Calculated properties

crystal, space group, case, theory, remark, result
zincite (ZnO), -, "magnesium–vacancy defect pair (Mg_Zn–V_Zn), charge state +1, total spin 3/2, point group approx. Cs", PBEsol on HSE06 geometries, -, spin population summed over all Mg atoms 0.00 electrons; spin population summed over all O atoms 2.60 electrons; spin population summed over all Zn atoms 0.40 electrons
α-quartz SiO2, -, "magnesium–phosphorus defect pair (Mg_Si–P_Si), 0 charge state, S = 1/2, symmetry close to C1", r²SCAN on HSE06 geometries, "HSE06, which gave the structure, may spread the hole too far", spin population summed over all Mg atoms -0.01 electrons; spin population summed over all O atoms 1.02 electrons; spin population summed over all P atoms 0.00 electrons; spin population summed over all Si atoms -0.01 electrons
rutile SnO2, -, "magnesium on the tin site, charge state -1, total spin 1/2, point group approx. Cs", r²SCAN on HSE06 geometries, -, spin population summed over all Mg atoms -0.01 electrons; spin population summed over all O atoms 1.03 electrons; spin population summed over all Sn atoms -0.02 electrons
β-Si3N4, P63/m, "Mg on Si's site, charge -1, spin 1/2, about Cs symmetry", r²SCAN on HSE06 geometries, -, spin population summed over all Mg atoms 0.00 electrons; spin population summed over all N atoms 1.00 electrons; spin population summed over all Si atoms 0.00 electrons